Relaxed structures from a DFT study of an O vacancy near the interface of SiO2 on the polar faces of 4H-SiC

They can include metastable forms and reference structures, such as a clean host or a free molecule. Learned potentials proposed many of the starting structures, and made any amorphous part.

A reaction's end (C91H10O63Si120), relaxed in r2SCAN:
284
Lattice="11.0972 0 0 -0.4268 11.089 0 -0.8096 0.6209 25.9901" pbc="T T T"
C 4.068 4.636 0.504
C 3.168 7.634 0.633
C 7.965 1.037 0.725
C 4.931 1.64 0.658
C 0.969 5.314 0.732
C 8.279 8.992 0.663
C 10.856 0.132 0.787
C 1.886 2.391 0.763
C 10.008 3.067 0.792
C 7.031 3.893 0.784
C 9.17 6.082 0.809
C 6.145 6.859 0.755
C 0.186 8.299 0.794
C 5.303 9.816 0.771
C 2.318 10.572 0.757
Si 3.628 2.906 1.236
Si 2.761 5.859 1.163
Si 7.048 10.3 1.227
Si 6.6 2.174 1.347
Si 5.735 5.135 1.306
Si 4.877 8.086 1.343
Si 1.896 8.828 1.34
Si 1.461 0.671 1.389
Si 0.605 3.586 1.384
Si 8.731 4.328 1.389
Si -0.23 6.599 1.431
Si 7.838 7.328 1.374
Si 9.97 9.502 1.353
Si 4.038 11.044 1.36
Si 9.631 1.372 1.498
C 2.751 5.847 3.123
C 6.597 2.153 3.235
C 3.62 2.903 3.166
C 5.727 5.109 3.208
C 4.874 8.081 3.228
C 1.904 8.812 3.23
C 9.998 9.524 3.248
C 7.039 10.309 3.171
C 4.037 11.039 3.24
C 1.472 0.675 3.266
C 9.6 1.395 3.332
C 0.619 3.616 3.262
C 8.735 4.366 3.262
C -0.226 6.579 3.284
C 7.877 7.322 3.252
Si 5.311 3.387 3.846
Si 2.342 4.13 3.821
Si 4.449 6.345 3.825
Si 1.496 7.077 3.846
Si 6.591 8.576 3.837
Si 6.177 0.427 3.851
Si 3.188 1.182 3.857
Si 0.21 1.901 3.92
Si 8.299 2.638 3.889
Si 10.444 4.851 3.89
Si 7.436 5.598 3.862
Si 9.58 7.812 3.89
Si 3.605 9.312 3.868
Si 0.615 10.031 3.875
Si 8.725 10.752 3.888
C 5.313 3.381 5.748
C 2.344 4.129 5.735
C 4.453 6.346 5.732
C 1.493 7.077 5.745
C 6.59 8.57 5.739
C 6.173 0.419 5.75
C 3.186 1.176 5.762
C 0.201 1.902 5.795
C 8.297 2.637 5.771
C 10.443 4.855 5.771
C 7.442 5.598 5.753
C 9.586 7.812 5.774
C 3.606 9.309 5.763
C 0.62 10.034 5.773
C 8.724 10.758 5.775
Si 1.482 0.672 6.402
Si 9.579 1.399 6.385
Si 6.587 2.139 6.378
Si 3.613 2.896 6.388
Si 0.64 3.633 6.382
Si 8.728 4.365 6.376
Si 5.729 5.113 6.364
Si 2.762 5.848 6.382
Si -0.216 6.583 6.373
Si 7.865 7.332 6.365
Si 4.884 8.071 6.372
Si 1.906 8.803 6.389
Si 10.01 9.537 6.399
Si 7.016 10.281 6.395
Si 4.039 11.03 6.39
C 5.727 5.116 8.249
C 7.863 7.337 8.243
C 1.48 0.675 8.294
C 9.577 1.396 8.26
C 6.582 2.131 8.264
C 3.614 2.891 8.289
C 0.644 3.633 8.262
C 8.732 4.362 8.255
C 2.759 5.847 8.283
C -0.212 6.587 8.251
C 4.887 8.069 8.27
C 1.907 8.802 8.282
C 10.012 9.541 8.286
C 7.016 10.285 8.29
C 4.036 11.026 8.289
Si 6.993 3.862 8.843
Si 9.163 6.119 8.833
Si 7.875 0.922 8.919
Si 4.883 1.657 8.942
Si 1.91 2.406 8.927
Si 10.039 3.111 8.855
Si 4.034 4.614 8.922
Si 1.053 5.352 8.915
Si 6.164 6.836 8.893
Si 3.189 7.571 8.92
Si 0.198 8.306 8.905
Si 8.297 9.051 8.907
Si 5.31 9.789 8.924
Si 2.332 10.528 8.918
Si -0.664 11.271 8.911
C 10.051 3.099 10.719
C 6.985 3.853 10.696
C 9.162 6.124 10.684
C 7.878 0.927 10.832
C 1.908 2.414 10.835
C 4.038 4.615 10.831
C 1.052 5.348 10.826
C 6.166 6.834 10.793
C 3.193 7.572 10.828
C 0.194 8.3 10.799
C 8.296 9.049 10.804
C 5.31 9.788 10.831
C 2.327 10.529 10.808
C -0.668 11.279 10.806
C 4.88 1.655 10.873
Si 8.732 4.359 11.113
Si 1.472 0.68 11.415
Si 5.771 5.097 11.399
Si -0.257 6.566 11.406
Si 7.882 7.304 11.398
Si 1.897 8.804 11.426
Si 10.013 9.547 11.405
Si 7.021 10.283 11.448
Si 9.586 1.429 11.459
Si 6.606 2.168 11.458
Si 3.601 2.906 11.505
Si 0.604 3.627 11.462
Si 2.764 5.848 11.463
Si 4.902 8.064 11.47
Si 4.022 11.002 11.483
C 8.738 4.342 12.839
C 1.476 0.682 13.273
C 5.815 5.084 13.283
C -0.285 6.537 13.31
C 7.9 7.275 13.297
C 1.878 8.8 13.303
C 10.016 9.562 13.277
C 7.022 10.281 13.338
C 9.583 1.455 13.442
C 6.619 2.179 13.395
C 0.564 3.631 13.418
C 2.782 5.862 13.372
C 4.918 8.058 13.416
C 4.019 10.983 13.407
C 3.583 2.925 13.47
Si 7.636 5.442 13.813
Si 8.355 2.882 13.895
Si 10.195 4.797 13.865
Si 4.553 6.302 13.935
Si 1.42 7.077 13.908
Si 9.596 7.818 13.859
Si 0.618 10.049 13.893
Si 8.729 10.78 13.944
Si 6.169 0.428 13.969
Si 3.164 1.152 13.965
Si 0.224 1.88 13.997
Si 5.347 3.416 13.973
Si 6.661 8.529 13.974
Si 3.557 9.219 14.04
Si 2.246 4.198 14.052
C 8.719 4.41 15.165
H 1.259 7.153 15.355
O 9.539 7.947 15.493
O 0.671 10.219 15.542
O 6.062 0.419 15.587
O 2.959 1.035 15.598
O 5.51 3.627 15.609
O 4.785 6.168 15.569
O 6.985 8.565 15.612
O 8.734 10.52 15.58
O 0.426 1.67 15.661
O 1.991 4.478 15.672
O 3.332 8.942 15.661
Si 8.485 9.007 16.141
Si 1.53 0.557 16.217
H 8.7 4.45 16.251
Si 5.182 4.917 16.532
Si 6.208 0.739 17.147
H 10.391 1.736 17.092
Si 2.393 5.129 17.109
O 2.435 6.745 17.11
Si 3.076 8.24 17.115
O 7.438 1.768 17.331
O 3.876 4.568 17.424
O 4.868 1.463 17.718
O 6.269 5.288 17.667
O 8.751 8.938 17.712
O 1.647 0.433 17.819
O 4.533 8.169 17.804
O 6.059 10.401 17.881
O 10.011 1.508 17.953
O 2.077 9.106 18.056
O 1.493 4.579 18.339
Si 8.601 2.122 18.395
O 8.71 3.741 18.548
O 8.939 6.443 18.709
Si 5.569 9.059 18.652
Si 8.386 7.953 18.934
Si 1.474 10.338 18.914
Si 4.545 2.214 19.123
O 6.778 8.064 19.069
O 2.982 2.591 19.275
Si 5.868 5.038 19.258
O 5.477 3.481 19.407
Si 8.685 5.044 19.508
O 0.049 10.046 19.623
Si 1.873 3.691 19.657
H 4.818 5.933 19.735
O 8.17 1.398 19.782
O 4.84 9.541 19.999
O 2.486 10.678 20.145
O 4.977 1.149 20.248
O 0.515 2.985 20.195
O 7.209 5.223 20.152
O 9.083 8.532 20.267
O 9.764 4.825 20.688
Si 4.035 10.77 20.651
Si -0.987 9.666 20.784
O 2.428 4.626 20.889
Si 8.641 1.121 21.294
Si -0.522 3.562 21.314
O 9.175 10.877 21.353
O 9.541 2.4 21.736
O 1.027 6.647 21.781
O -0.216 9.007 22.053
O 7.313 0.892 22.208
Si 1.661 5.205 22.203
O 4.428 10.705 22.21
O 0.408 4.18 22.513
H 8.29 9.413 22.553
Si 0.219 7.631 22.769
H 8.433 7.936 23.047
O 7.818 8.703 23.03
Si 5.584 11.461 23.072
O 9.914 6.862 23.217
O 2.567 5.47 23.513
O 5.249 1.491 23.927
O 1.158 7.908 24.049
O 8.806 4.495 24.108
O 4.202 3.708 24.241
O 6.108 10.427 24.168
O 9.805 2.1 24.345
O 5.122 6.048 24.348
O 3.946 8.196 24.297
O 2.353 10.123 24.327
O -0.018 11.274 24.347
O 2.634 1.604 24.368
O 8.628 10.507 24.419
Si 9.559 5.901 24.493
Si 3.746 5.195 24.613
Si 7.288 9.461 24.715
Si 4.094 2.211 24.772
Si 2.458 8.574 24.777
Si 5.414 7.617 24.854
Si 1.49 11.342 24.904
Si 9.616 11.679 24.922
Si 8.796 3.149 25.06
O 7.459 2.148 25.318
O -0.124 5.712 25.284
O 8.488 6.82 25.325
H 0.995 3.018 25.658
H 6.25 4.511 25.679
H -0.636 8.877 25.688
H 4.451 10.434 25.668

A reaction's end (C91H10O63Si120), relaxed in r2SCAN:
284
Lattice="11.0972 0 0 -0.4268 11.089 0 -0.8096 0.6209 25.9901" pbc="T T T"
C 4.069 4.643 0.493
C 4.924 1.637 0.643
C 3.172 7.634 0.619
C 7.947 1.038 0.734
C 1.878 2.385 0.749
C 0.962 5.307 0.726
C 6.157 6.868 0.741
C 8.262 9.011 0.717
C 2.307 10.567 0.744
C 10.834 0.103 0.756
C 10.005 3.045 0.773
C 7.026 3.891 0.778
C 9.167 6.072 0.802
C 0.177 8.289 0.795
C 5.292 9.819 0.784
Si 3.621 2.905 1.221
Si 2.755 5.859 1.152
Si 6.587 2.175 1.347
Si 5.736 5.136 1.297
Si 4.875 8.088 1.341
Si 1.89 8.823 1.329
Si 7.027 10.312 1.262
Si 1.445 0.661 1.366
Si 0.597 3.579 1.373
Si 8.73 4.316 1.38
Si -0.234 6.588 1.427
Si 7.845 7.323 1.386
Si 9.967 9.493 1.371
Si 4.023 11.046 1.355
Si 9.622 1.358 1.486
C 2.745 5.845 3.116
C 6.587 2.151 3.234
C 3.613 2.901 3.155
C 5.723 5.11 3.2
C 4.87 8.076 3.224
C 1.899 8.808 3.223
C 7.026 10.311 3.19
C 4.026 11.038 3.237
C 1.46 0.67 3.251
C 9.594 1.387 3.324
C 0.612 3.611 3.254
C 8.731 4.357 3.256
C -0.233 6.573 3.282
C 7.872 7.317 3.258
C 9.994 9.519 3.258
Si 3.176 1.181 3.848
Si 5.302 3.387 3.84
Si 2.335 4.128 3.812
Si 4.443 6.342 3.822
Si 1.49 7.074 3.841
Si 6.585 8.573 3.842
Si 6.164 0.428 3.856
Si 0.203 1.896 3.912
Si 8.292 2.632 3.884
Si 10.439 4.845 3.886
Si 7.432 5.591 3.86
Si 9.577 7.806 3.894
Si 3.599 9.309 3.862
Si 0.612 10.027 3.873
Si 8.719 10.75 3.894
C 5.307 3.38 5.744
C 2.338 4.127 5.729
C 4.449 6.344 5.729
C 1.488 7.074 5.742
C 6.585 8.566 5.742
C 6.164 0.417 5.753
C 3.178 1.175 5.755
C 0.196 1.898 5.79
C 8.292 2.632 5.768
C 10.438 4.85 5.767
C 7.438 5.593 5.751
C 9.582 7.808 5.776
C 3.601 9.306 5.759
C 0.617 10.031 5.771
C 8.719 10.755 5.778
Si 1.477 0.67 6.4
Si 9.575 1.396 6.384
Si 6.581 2.138 6.376
Si 3.607 2.894 6.383
Si 0.636 3.63 6.378
Si 8.724 4.361 6.374
Si 5.724 5.111 6.362
Si 2.757 5.845 6.379
Si -0.219 6.579 6.372
Si 7.861 7.327 6.365
Si 4.879 8.068 6.371
Si 1.902 8.799 6.387
Si 10.007 9.534 6.399
Si 7.011 10.279 6.396
Si 4.031 11.028 6.388
C 5.723 5.113 8.248
C 7.86 7.334 8.243
C 1.476 0.672 8.292
C 9.575 1.394 8.259
C 6.579 2.129 8.262
C 3.61 2.888 8.286
C 0.642 3.63 8.259
C 8.729 4.359 8.253
C 2.756 5.844 8.281
C -0.215 6.583 8.25
C 4.883 8.066 8.269
C 1.904 8.799 8.281
C 10.009 9.538 8.285
C 7.012 10.282 8.29
C 4.031 11.023 8.288
Si 6.99 3.861 8.842
Si 9.16 6.116 8.832
Si 7.872 0.92 8.918
Si 4.88 1.654 8.94
Si 1.907 2.403 8.926
Si 10.037 3.109 8.854
Si 4.03 4.611 8.92
Si 1.051 5.348 8.914
Si 6.161 6.833 8.893
Si 3.185 7.568 8.919
Si 0.195 8.303 8.905
Si 8.294 9.048 8.907
Si 5.306 9.787 8.924
Si 2.328 10.525 8.917
Si -0.666 11.269 8.911
C 10.05 3.098 10.718
C 6.984 3.851 10.695
C 9.161 6.122 10.683
C 7.877 0.925 10.831
C 1.906 2.411 10.835
C 4.036 4.612 10.83
C 1.05 5.345 10.826
C 6.165 6.832 10.792
C 3.191 7.57 10.828
C 0.192 8.298 10.798
C 8.294 9.047 10.804
C 5.308 9.786 10.831
C 2.325 10.526 10.809
C -0.669 11.277 10.805
C 4.879 1.653 10.872
Si 8.731 4.357 11.112
Si 1.471 0.677 11.417
Si 5.77 5.095 11.398
Si -0.258 6.563 11.406
Si 7.88 7.302 11.398
Si 1.895 8.801 11.427
Si 10.012 9.545 11.404
Si 7.019 10.281 11.447
Si 9.586 1.428 11.459
Si 6.605 2.166 11.457
Si 3.6 2.903 11.505
Si 0.603 3.624 11.464
Si 2.763 5.846 11.463
Si 4.901 8.062 11.471
Si 4.021 11 11.484
C 8.738 4.341 12.838
C 1.476 0.679 13.276
C 5.815 5.082 13.281
C -0.285 6.535 13.31
C 7.9 7.273 13.298
C 1.878 8.798 13.304
C 10.016 9.561 13.276
C 7.021 10.281 13.339
C 9.584 1.455 13.44
C 6.62 2.178 13.392
C 0.565 3.628 13.421
C 2.783 5.86 13.373
C 4.92 8.056 13.418
C 4.02 10.982 13.41
C 3.583 2.922 13.47
Si 7.636 5.44 13.812
Si 8.355 2.881 13.894
Si 10.195 4.795 13.865
Si 4.554 6.299 13.936
Si 1.421 7.074 13.909
Si 9.597 7.817 13.858
Si 0.618 10.047 13.896
Si 8.73 10.782 13.939
Si 6.17 0.43 13.971
Si 3.164 1.149 13.971
Si 0.225 1.876 14.004
Si 5.348 3.413 13.972
Si 6.663 8.529 13.977
Si 3.558 9.217 14.04
Si 2.248 4.195 14.053
C 8.718 4.408 15.164
H 1.26 7.148 15.357
O 9.543 7.95 15.492
O 0.673 10.213 15.545
O 6.065 0.435 15.59
O 2.96 1.03 15.604
O 5.514 3.621 15.607
O 4.793 6.163 15.569
O 6.992 8.571 15.615
O 8.738 10.528 15.575
O 0.427 1.661 15.669
O 2.001 4.472 15.674
O 3.335 8.939 15.662
Si 8.494 9.016 16.137
Si 1.533 0.548 16.229
H 8.699 4.447 16.25
Si 5.19 4.91 16.533
Si 6.22 0.755 17.149
H 10.394 1.732 17.121
Si 2.405 5.122 17.11
O 2.45 6.739 17.107
Si 3.081 8.236 17.115
O 7.45 1.783 17.334
O 3.888 4.562 17.427
O 4.883 1.468 17.74
O 6.283 5.279 17.664
O 8.774 8.966 17.707
O 4.542 8.174 17.801
O 1.228 11.504 17.831
O 6.069 10.411 17.876
O 10.011 1.507 17.981
O 2.085 9.094 18.062
O 1.505 4.572 18.338
Si 8.605 2.14 18.41
O 8.732 3.763 18.538
Si 5.587 9.062 18.633
O 8.97 6.474 18.703
Si 8.413 7.98 18.926
Si 1.481 10.318 18.932
O 6.799 8.07 19.049
Si 4.562 2.217 19.146
O 2.999 2.595 19.293
Si 5.893 5.037 19.26
O 5.498 3.482 19.427
Si 8.717 5.069 19.497
O 0.067 10.01 19.645
Si 1.889 3.699 19.665
H 4.845 5.936 19.735
O 8.147 1.442 19.799
O 4.887 9.529 20.008
O 7.239 5.242 20.14
O 0.534 2.993 20.207
O 2.52 10.649 20.153
O 4.986 1.147 20.274
O 9.054 8.579 20.282
O 9.811 4.868 20.662
Si 4.066 10.758 20.664
Si -0.99 9.698 20.824
O 2.446 4.649 20.882
Si 8.662 1.16 21.303
Si -0.505 3.598 21.312
O 9.256 10.981 21.314
H 7.626 8.417 21.633
O 9.527 2.471 21.731
H 6.148 8.819 21.68
O 1.054 6.684 21.766
O -0.214 9.021 22.072
O 7.348 0.928 22.241
Si 1.676 5.242 22.19
O 6.918 8.661 22.242
O 4.516 10.652 22.212
O 0.431 4.211 22.51
Si 0.211 7.635 22.77
Si 5.621 11.485 23.085
O 9.955 6.821 23.204
O 2.591 5.507 23.498
O 5.203 1.521 23.851
O 1.182 7.915 24.039
O 8.823 4.465 24.099
O 4.197 3.726 24.241
O 9.711 1.993 24.305
O 5.138 6.074 24.333
O 3.987 8.245 24.289
O 2.37 10.14 24.317
O 6.114 10.549 24.29
O -0.032 11.236 24.331
O 2.606 1.617 24.364
O 8.652 10.314 24.363
Si 9.546 5.902 24.469
Si 3.755 5.215 24.603
Si 4.076 2.219 24.75
Si 5.428 7.629 24.846
Si 2.474 8.586 24.761
Si 7.238 9.514 24.822
Si 1.477 11.341 24.89
Si 9.578 11.579 24.88
Si 8.778 3.112 25.037
O 7.412 2.149 25.323
O -0.142 5.714 25.287
O 8.456 6.791 25.319
H 0.985 3.018 25.644
H 6.245 4.501 25.674
H -0.659 8.867 25.689
H 4.449 10.447 25.682

A reaction's end (C91H10O63Si120), relaxed in r2SCAN:
284
Lattice="11.0972 0 0 -0.4268 11.089 0 -0.8096 0.6209 25.9901" pbc="T T T"
C 4.079 4.636 0.491
C 4.934 1.635 0.649
C 3.185 7.628 0.616
C 7.96 1.034 0.735
C 0.975 5.303 0.727
C 6.175 6.866 0.705
C 8.274 9.015 0.727
C 2.32 10.562 0.746
C 10.849 0.103 0.76
C 1.89 2.382 0.751
C 10.017 3.043 0.775
C 7.04 3.886 0.774
C 9.18 6.068 0.802
C 0.188 8.286 0.795
C 5.309 9.818 0.776
Si 3.632 2.902 1.225
Si 2.767 5.854 1.151
Si 6.599 2.173 1.346
Si 5.751 5.139 1.282
Si 4.894 8.081 1.323
Si 1.903 8.817 1.328
Si 7.038 10.312 1.27
Si 1.459 0.658 1.368
Si 0.609 3.576 1.375
Si 8.742 4.314 1.38
Si -0.223 6.585 1.426
Si 7.851 7.317 1.377
Si 9.982 9.493 1.375
Si 4.036 11.041 1.355
Si 9.635 1.357 1.489
C 2.756 5.842 3.114
C 6.597 2.149 3.234
C 3.623 2.898 3.156
C 5.734 5.109 3.191
C 4.883 8.072 3.213
C 1.909 8.804 3.222
C 7.036 10.309 3.193
C 4.037 11.034 3.236
C 1.471 0.667 3.252
C 9.605 1.385 3.325
C 0.622 3.607 3.255
C 8.741 4.354 3.256
C -0.222 6.57 3.281
C 7.881 7.313 3.252
C 10.005 9.517 3.259
Si 3.187 1.178 3.848
Si 5.313 3.387 3.836
Si 2.344 4.125 3.812
Si 4.454 6.34 3.815
Si 1.5 7.07 3.839
Si 6.594 8.569 3.838
Si 6.173 0.427 3.857
Si 0.213 1.893 3.913
Si 8.302 2.63 3.885
Si 10.448 4.842 3.885
Si 7.441 5.589 3.856
Si 9.586 7.802 3.891
Si 3.611 9.304 3.858
Si 0.623 10.024 3.873
Si 8.73 10.747 3.895
C 5.315 3.379 5.741
C 2.345 4.124 5.729
C 7.445 5.591 5.748
C 4.457 6.341 5.725
C 1.496 7.072 5.741
C 6.592 8.564 5.739
C 6.172 0.416 5.753
C 3.186 1.172 5.755
C 0.203 1.896 5.79
C 8.3 2.63 5.768
C 10.445 4.848 5.767
C 9.589 7.806 5.774
C 3.61 9.302 5.756
C 0.625 10.028 5.771
C 8.727 10.753 5.778
Si 1.484 0.667 6.399
Si 9.582 1.394 6.384
Si 6.588 2.137 6.375
Si 3.615 2.892 6.382
Si 0.643 3.627 6.378
Si 8.731 4.359 6.373
Si 5.731 5.109 6.359
Si 2.765 5.843 6.377
Si -0.213 6.577 6.37
Si 7.868 7.325 6.364
Si 4.886 8.065 6.369
Si 1.91 8.796 6.385
Si 10.014 9.531 6.398
Si 7.018 10.277 6.395
Si 4.039 11.025 6.387
C 5.728 5.112 8.246
C -0.21 6.582 8.249
C 7.864 7.332 8.242
C 1.481 0.671 8.292
C 9.579 1.392 8.259
C 6.584 2.128 8.261
C 3.615 2.886 8.285
C 0.646 3.629 8.259
C 8.734 4.358 8.252
C 2.761 5.842 8.279
C 4.888 8.064 8.267
C 1.909 8.797 8.279
C 10.014 9.536 8.284
C 7.016 10.281 8.289
C 4.036 11.021 8.287
Si 6.994 3.859 8.841
Si 9.165 6.115 8.831
Si 7.876 0.919 8.917
Si 4.884 1.653 8.939
Si 1.912 2.402 8.925
Si 10.041 3.107 8.853
Si 4.035 4.609 8.918
Si 1.055 5.347 8.912
Si 6.166 6.832 8.891
Si 3.19 7.566 8.917
Si 0.2 8.302 8.904
Si 8.299 9.047 8.906
Si 5.31 9.785 8.923
Si 2.333 10.523 8.916
Si -0.662 11.267 8.91
C 10.052 3.097 10.717
C 6.986 3.85 10.694
C 9.163 6.121 10.682
C 7.879 0.924 10.83
C 1.908 2.411 10.834
C 4.039 4.611 10.829
C 1.052 5.344 10.825
C 6.167 6.831 10.792
C 3.193 7.569 10.827
C 0.194 8.297 10.797
C 8.296 9.046 10.803
C 5.31 9.785 10.831
C 2.328 10.525 10.808
C -0.667 11.275 10.804
C 4.881 1.652 10.871
Si 8.733 4.356 11.112
Si 1.473 0.676 11.415
Si 5.771 5.094 11.397
Si -0.257 6.563 11.405
Si 7.882 7.301 11.397
Si 1.897 8.8 11.425
Si 10.014 9.544 11.404
Si 7.021 10.28 11.447
Si 9.587 1.427 11.458
Si 6.606 2.165 11.456
Si 3.602 2.902 11.504
Si 0.605 3.623 11.461
Si 2.765 5.845 11.461
Si 4.902 8.061 11.47
Si 4.022 10.999 11.484
C 8.738 4.34 12.838
C 1.476 0.679 13.274
C 5.815 5.082 13.281
C -0.286 6.536 13.31
C 7.9 7.273 13.298
C 1.877 8.798 13.302
C 10.015 9.56 13.276
C 7.021 10.281 13.338
C 9.583 1.454 13.439
C 6.619 2.177 13.393
C 0.565 3.628 13.418
C 2.783 5.86 13.371
C 4.918 8.056 13.417
C 4.019 10.982 13.41
C 3.583 2.921 13.471
Si 7.636 5.44 13.812
Si 8.355 2.88 13.893
Si 10.195 4.794 13.864
Si 4.553 6.3 13.934
Si 1.42 7.074 13.907
Si 9.595 7.817 13.861
Si 0.617 10.046 13.894
Si 8.729 10.78 13.941
Si 6.17 0.429 13.972
Si 3.162 1.148 13.971
Si 0.224 1.876 13.999
Si 5.347 3.413 13.972
Si 6.66 8.529 13.975
Si 3.555 9.218 14.04
Si 2.247 4.195 14.051
C 8.719 4.407 15.164
H 1.259 7.149 15.354
O 9.536 7.95 15.496
O 0.666 10.214 15.543
O 6.067 0.431 15.592
O 2.953 1.029 15.604
O 5.512 3.625 15.607
O 4.788 6.164 15.568
O 6.983 8.57 15.613
O 8.733 10.524 15.577
O 0.423 1.664 15.663
O 1.995 4.474 15.672
O 3.324 8.943 15.661
Si 8.484 9.013 16.142
Si 1.524 0.55 16.226
H 8.7 4.447 16.25
Si 5.182 4.912 16.532
Si 6.205 0.764 17.15
H 10.385 1.778 17.104
Si 2.395 5.126 17.108
O 2.436 6.743 17.107
Si 3.064 8.242 17.114
O 7.441 1.784 17.339
O 3.878 4.566 17.426
O 4.869 1.499 17.717
O 6.269 5.281 17.669
O 8.743 8.965 17.713
O 4.526 8.175 17.797
O 1.21 11.508 17.828
O 6.029 10.426 17.898
O 10.012 1.564 17.971
O 2.071 9.101 18.065
O 1.495 4.577 18.336
Si 8.592 2.155 18.413
O 8.677 3.779 18.569
Si 5.559 9.066 18.641
O 8.934 6.485 18.726
Si 1.456 10.324 18.933
Si 8.385 7.998 18.952
Si 4.544 2.223 19.133
O 6.768 8.075 19.059
O 2.98 2.593 19.291
Si 5.864 5.043 19.259
O 5.475 3.49 19.439
Si 8.68 5.088 19.523
O 0.045 10.022 19.649
Si 1.872 3.701 19.663
H 4.81 5.941 19.725
O 8.157 1.43 19.795
O 4.834 9.508 20.016
O 4.982 1.138 20.241
O 0.508 3.012 20.204
O 7.195 5.273 20.168
O 2.493 10.668 20.152
O 9.035 8.598 20.289
O 9.775 4.878 20.685
Si 4.039 10.764 20.654
Si 10.089 9.694 20.834
O 2.44 4.642 20.883
Si 8.661 1.159 21.303
Si -0.525 3.609 21.318
O 9.257 10.987 21.342
O 9.508 2.48 21.737
H 5.553 8.312 21.668
O 1.063 6.682 21.767
H 6.421 7.056 21.819
O -0.21 9.019 22.071
O 7.334 0.921 22.225
Si 1.674 5.237 22.193
O 4.484 10.677 22.203
O 6.134 7.848 22.286
O 0.422 4.214 22.511
Si 0.215 7.635 22.768
Si 5.615 11.471 23.074
O 9.965 6.812 23.206
O 2.595 5.489 23.499
O 5.23 1.487 23.901
O 1.187 7.911 24.037
O 8.834 4.459 24.098
O 4.208 3.707 24.234
O 6.138 10.469 24.209
O 9.738 1.998 24.307
O 5.148 6.043 24.332
O 3.989 8.226 24.273
O 2.385 10.131 24.321
O -0.015 11.231 24.333
O 2.621 1.607 24.364
O 8.669 10.323 24.373
Si 9.564 5.893 24.47
Si 3.762 5.197 24.602
Si 4.087 2.208 24.762
Si 5.452 7.617 24.771
Si 2.485 8.576 24.757
Si 7.272 9.507 24.848
Si 1.492 11.332 24.892
Si 9.6 11.584 24.885
Si 8.796 3.108 25.039
O 7.437 2.133 25.323
O -0.125 5.703 25.288
O 8.473 6.779 25.321
H 0.998 3.014 25.646
H 6.263 4.494 25.67
H -0.647 8.865 25.689
H 4.469 10.452 25.674
